{"formula": "magnetoplumbite-type calcium hexaaluminate", "case": "conduction electrons", "xc": "HSE06 + spin-orbit coupling", "Seebeck coefficient at 300 K (doping 1e+18 per cm³) [μV/K]": -383, "Seebeck coefficient at 300 K (doping 1e+19 per cm³) [μV/K]": -194, "Seebeck coefficient at 300 K (doping 1e+20 per cm³) [μV/K]": -59}
{"formula": "CaIn2P2", "sg": "P63/mmc, #194", "case": "conduction electrons", "xc": "HSE06 + spin-orbit coupling", "Seebeck coefficient at 300 K (doping 1e+18 per cm³) [μV/K]": -420, "Seebeck coefficient at 300 K (doping 1e+19 per cm³) [μV/K]": -229, "Seebeck coefficient at 300 K (doping 1e+20 per cm³) [μV/K]": -91, "Seebeck coefficient at 300 K (doping 1e+21 per cm³) [μV/K]": -53}
{"formula": "La5O2NS4", "sg": "C2/m, #12", "case": "p-type carriers", "xc": "HSE06 + spin-orbit coupling", "Seebeck coefficient at 300 K (doping 1e+21 per cm³) [μV/K]": 7}
{"formula": "Ba6BiP3", "sg": "P21/m, #11", "case": "p-type carriers", "xc": "r2SCAN + spin-orbit coupling", "remark": "The undoped crystal's own electrons and holes change the coefficient by 10 μV/K or more up to 10¹⁸ per cm³ at 600 K and up to 10¹⁹ at 900 K, and the second set's often at heavier doping and lower temperature too. Those values hang on the gap, and on giving electrons and holes the same relaxation time. r2SCAN usually makes a gap too narrow. HSE06 gives these bands a gap of 0.78 eV", "Seebeck coefficient at 300 K (doping 1e+21 per cm³) [μV/K]": 5}
{"formula": "SnSiP3", "sg": "Pnma, #62", "case": "conduction electrons", "xc": "HSE06 + spin-orbit coupling", "Seebeck coefficient at 300 K (doping 1e+18 per cm³) [μV/K]": 1, "Seebeck coefficient at 300 K (doping 1e+19 per cm³) [μV/K]": 1}
{"formula": "CaRhIn4", "sg": "Pmma, #51", "case": "conduction electrons", "xc": "r2SCAN + spin-orbit coupling", "remark": "The undoped crystal's own electrons and holes change the coefficient by 10 μV/K or more up to 10²¹ per cm³ at 300 K, up to 10²¹ at 600 K and up to 10²¹ at 900 K, and the second set's often at heavier doping and lower temperature too. Those values, of which some even have their sign reversed, hang on the overlap, and on giving electrons and holes the same relaxation time. HSE06 gives these bands no gap", "Seebeck coefficient at 300 K (doping 1e+18 per cm³) [μV/K]": 1, "Seebeck coefficient at 300 K (doping 1e+19 per cm³) [μV/K]": 1, "Seebeck coefficient at 300 K (doping 1e+20 per cm³) [μV/K]": 2}
{"formula": "VFeRuAl", "sg": "F-43m", "case": "holes", "xc": "HSE06 + spin-orbit coupling", "Seebeck coefficient at 300 K (doping 1e+18 per cm³) [μV/K]": 482, "Seebeck coefficient at 300 K (doping 1e+19 per cm³) [μV/K]": 293, "Seebeck coefficient at 300 K (doping 1e+20 per cm³) [μV/K]": 151, "Seebeck coefficient at 300 K (doping 1e+21 per cm³) [μV/K]": 53}
{"formula": "barium cyanate", "sg": "R-3c, #167", "case": "conduction electrons", "xc": "r2SCAN + spin-orbit coupling", "Seebeck coefficient at 300 K (doping 1e+21 per cm³) [μV/K]": -93}
{"formula": "BaBiNbO6", "sg": "P-31c, #163", "case": "p-type carriers", "xc": "HSE06 + spin-orbit coupling", "remark": "The holes are so heavy that they may hop rather than move in bands, which the calculation assumes", "Seebeck coefficient at 300 K (doping 1e+18 per cm³) [μV/K]": 792, "Seebeck coefficient at 300 K (doping 1e+19 per cm³) [μV/K]": 594, "Seebeck coefficient at 300 K (doping 1e+20 per cm³) [μV/K]": 397, "Seebeck coefficient at 300 K (doping 1e+21 per cm³) [μV/K]": 209}
{"formula": "SnAs4Se7", "sg": "P-3m1, #164", "case": "p-type carriers", "xc": "HSE06 + spin-orbit coupling", "Seebeck coefficient at 300 K (doping 1e+21 per cm³) [μV/K]": 44}
{"formula": "Zr3AlC2 MAX phase", "case": "conduction electrons", "xc": "HSE06 + spin-orbit coupling", "Seebeck coefficient at 300 K (doping 1e+18 per cm³) [μV/K]": 4, "Seebeck coefficient at 300 K (doping 1e+19 per cm³) [μV/K]": 4, "Seebeck coefficient at 300 K (doping 1e+20 per cm³) [μV/K]": 4, "Seebeck coefficient at 300 K (doping 1e+21 per cm³) [μV/K]": 4}
{"formula": "Bi2Sn4Se7", "sg": "C2/m, #12", "case": "conduction electrons", "xc": "HSE06 + spin-orbit coupling", "Seebeck coefficient at 300 K (doping 1e+21 per cm³) [μV/K]": -8}